Computed values

compound	space group	system	method	remark	A_iso(¹H) [MHz]	electron–nuclear dipolar coupling A_dip of ¹H (A∥ = A_iso + 2A_dip) [MHz]	∫(ρ↑ − ρ↓) dV over the atom's Voronoi cell [electrons]
HfZrO4	Pc, monoclinic	pair made of Y incorporated on the Zr sublattice and the H interstitial, polar orthorhombic phase, Hf and Zr in alternate (001) planes, charge -1, spin 1/2, about C1 symmetry, nucleus: H with 1 O at 1.01 Å, 2 Hf at 2.40 to 2.41 Å, 1 Zr at 2.50 Å and 1 Y at 2.69 Å, part of the defect, 2.5 Å from the atom with the most spin	r²SCAN on HSE06 geometries	this charge is never the stable one	29.2	19.6	0.205